DFT results

- a-HfO2 (6.7 OH/nm²), N atom (bonded to 2 C and Hf, and to Hf of the surface) of intact adsorbed Hf(NMe2)4, adsorbed at an areal density of 0.84/nm²: r²SCAN on r²SCAN+rVV10 geometries (remark: one small patch, and a learned potential made the glass; at best metastable, as a reacted form is lower; a bond of the surface opens) ground-state Bader charge of N -1.31 e, QTAIM charge of N in the presence of the core hole, including the hole's charge -1.21 e, core-hole-induced increase in the adsorbate's Bader electron count (overestimates CT) 0.16
- pristine (0001) facet of β-phase Si3N4, surface N atom (bonded to 2 Si, and to Hf of the adsorbate; 0.3 Å below the adsorbate-free surface's top heavy atom; one of 3 alike) beside intact adsorbed HfCl4, adsorbed at an areal density of 0.67/nm²: r²SCAN on r²SCAN+rVV10 geometries (remark: the surface is metastable, as it has a lower form; partly dissociated, with a bond stretched by over 18%) ground-state Bader charge of N -2.13 e, QTAIM charge of N in the presence of the core hole, including the hole's charge -1.63 e